monoclinic CuAg17Zn12Al6 (Pm) | GGA-PBEsol | volume: 15.3 Å³ per atom
monoclinic KNaCuNbOTe3 (P21/c), Te-site Sb | r²SCAN, against HSE06's band edges | defect's acceptor level, above the valence-band top: 1.24 eV | defect's deepest level, from the nearer band edge: 0.74 eV